First-principles data

We ran r2SCAN+rVV10 with HSE06 band edges on cubic BaNbO3(110) deposited on rhombohedral BaSnF6(01-12) (remark: this method failed a lab check: a barrier's change between two metals on one substrate) and found that its electron barrier is 0.762 eV and its hole barrier is 6.99 eV.

We ran r2SCAN+rVV10 on P63/mmc Ti3Al(10-10) on R-3m KYS2(10-14) (remark: this method failed a lab check: work of separation) and found that its work of separation is 1.28 J/m².

We ran DFT (r2SCAN) on olivine-type Cd2GeO4 [Pnma] and found that its shear modulus is 38 GPa and its Young's modulus is 104 GPa.

When the (211) surface of La2ScAlO6 [I4/m] is calculated with DFT (r2SCAN), the surface energy is 1.4 J/m2.

We ran r2SCAN+rVV10 on a film of trigonal ZrTe2(0001) on tetragonal SnO2(110) (remark: this method failed a lab check: work of separation) and found that its work of separation is 0.407 J/m².

We ran r2SCAN+rVV10 on a film of defect chalcopyrite ZnAl2Te4(100) on tetragonal AgGaS2(101) and found that its work of separation is 0.386 J/m², its shortest distance across is 2.35 Å and its interface dipole is -0.364 eV.

We ran r2SCAN+rVV10 with HSE06 band edges on C2221 Y3TaO7(100) on F-43m CdS(110) and found that its valence offset (film less substrate) is -0.645 eV and its conduction offset (film less substrate) is 2.31 eV.

When a film of cubic NaF(100) on cubic BeSe(100) is calculated with r2SCAN+rVV10, the work of separation is 0.782 J/m², the shortest distance across is 1.56 Å and the interface dipole is -3.64 eV.